Ca3Pd4As4 (Immm), (121) surface by RPBE → non-dissociative O2 adsorption energy with the RPBE functional -1.63 eV
Pd4B (C2/c, #15), (001) face by RPBE → non-dissociative O2 adsorption energy with the RPBE functional -0.50 eV
Pd3Ag5 (R-3m, #166), (10-11) face by RPBE → non-dissociative O2 adsorption energy with the RPBE functional -0.28 eV
Pd5Ag2Sb (I4/mmm, #139), (114) face by RPBE → non-dissociative O2 adsorption energy with the RPBE functional -0.11 eV
CuGeAs2 (I-42d, #122), (110) face by RPBE → non-dissociative O2 adsorption energy with the RPBE functional -0.63 eV
beta-MgPd3 (Pm-3m), (111) surface by RPBE → non-dissociative O2 adsorption energy with the RPBE functional -0.76 eV
Mn11Pd21 (P4/mmm, #123), (111) face by RPBE → non-dissociative O2 adsorption energy with the RPBE functional -1.47 eV
Pd4Cu3Sb (Pmma), (100) surface by RPBE → non-dissociative O2 adsorption energy with the RPBE functional -0.30 eV
Mn3Pd7 (C2/m, #12), (510) face by RPBE → non-dissociative O2 adsorption energy with the RPBE functional -1.24 eV
Pt2Ge3 (Pnma, #62), (410) face by RPBE → non-dissociative O2 adsorption energy with the RPBE functional -1.17 eV
paramelaconite (Cu4O3), (112) face by RPBE → non-dissociative O2 adsorption energy with the RPBE functional -0.64 eV
Pd13Ga5 (C2/m), (11-2) surface by RPBE → non-dissociative O2 adsorption energy with the RPBE functional -0.32 eV
Pt2In3 (P-3m1), (01-11) surface by RPBE → non-dissociative O2 adsorption energy with the RPBE functional -0.44 eV
Ca2Pt9Ge3 (C2/c, #15), (100) face by RPBE → non-dissociative O2 adsorption energy with the RPBE functional -1.33 eV
LaRh3PtB (P6/mmm, #191), (0001) face by RPBE → non-dissociative O2 adsorption energy with the RPBE functional -1.97 eV
ordered RhIn0.75Ga0.25 (P4/mmm, #123), (104) face by RPBE → non-dissociative O2 adsorption energy with the RPBE functional -0.84 eV